Calculated properties

| crystal | symmetry | case | functional | remark | compression modulus [GPa] |
|---|---|---|---|---|---|
| Hg3ZnS2Te2 | P3m1 | - | DFT (PBEsol) | - | 51 |
| ordered Si2Se2.5S0.5 | C2/m | - | MACE-MPA-0 (machine-learned potential) | doubtful: it relaxed to a cell whose proportions differ from the given one's by over 8% | 31 |
| ordered GaAs0.75P0.25 | P-43m | - | DFT (LDA) | - | 80 |
| HfZr2In | P4/mmm | - | DFT (r2SCAN) | - | 104 |
| FeCoPtNi | P2/m | - | PET-OMat-S (machine-learned potential) | - | 193 |
| LaZn2In | Fm-3m | - | PET-OMat-S (machine-learned potential) | - | 56 |
| As2SeTe2 | R-3m | - | r2SCAN+rVV10 | - | 36 |
| BaAuBiS3 | P21/m | - | MACE-MPA-0 (machine-learned potential) | - | 45 |
| RuPd3Ir2Si3 | Amm2 | - | DFT (PBEsol) | - | 234 |
| CsRbLi2Cd2Te4 | C222 | - | MACE-MPA-0 (machine-learned potential) | - | 16 |
| VAu | P4/mmm | - | DFT (r2SCAN) | - | 193 |
| RbAuTeSe2 | C2/c | - | DFT (PBEsol) | - | 20 |
| Co2VSi2 | I4/mmm | - | DFT (LDA) | - | 214 |
| MgCoSn2 | Cmcm | - | PET-OMat-S (machine-learned potential) | - | 71 |
| RbKMg2BiSb | Aem2 | - | SevenNet-0 (machine-learned potential) | - | 17 |
| BaHgGe | P63/mmc | - | SevenNet-0 (machine-learned potential) | - | 34 |
| LaPbBi2 | P4/mmm | - | DFT (r2SCAN) | - | 52 |
| Co2PtNi2Al5 | P4mm | - | SevenNet-l3i5 (machine-learned potential) | - | 169 |
| CaCuZnGe2 | I-4m2 | - | DFT (PBEsol) | - | 79 |
| Y2SSe2 | C2/m | - | PET-MAD-S 1.6 (machine-learned potential) | - | 45 |
| Au3Bi3Te5Se | Cm | - | DFT (r2SCAN) | doubtful: the cells may differ in a second way, such as a distortion that only some of them made, so their differences needn't come from the stated change | 26 |
| ordered Si0.5Ge0.2Sn0.3 | Imm2 | - | PET-MAD-S 1.6 (machine-learned potential) | - | 66 |
| Hf5Au3 | P4/mmm | - | DFT (PBEsol) | - | 148 |
| Sc4PdPt2Ga | R-3m | - | DFT (r2SCAN) | - | 126 |
| VCr2AlB4 | Pmmm | - | DFT (r2SCAN) | - | 261 |
| Ru4CoPt3Al8 | I4/mmm | - | PET-OMat-S (machine-learned potential) | - | 191 |
| Al3CoNi | P3m1 | cell parameters taken from Al3NiPt | hybrid DFT (HSE06) | - | 93 |
| HfMn2Zn3 | P4/mmm | cell parameters taken from HfTi2Zn3 | PET-OMat-S (machine-learned potential) | - | 66 |
| Sc2AlCo3 | R-3m | cell parameters taken from Sc2FeCo3 | DFT (r2SCAN) | - | 152 |
| Pt5CuSi | P4/mmm | cell parameters taken from Pt5AgSi | PET-OMat-S (machine-learned potential) | - | 166 |
| ScNiTiSi2 | C2/m | - | PET-OMat-S (machine-learned potential) | - | 135 |
| TiCo7 | Fm-3m | - | DFT (PBEsol) | - | 219 |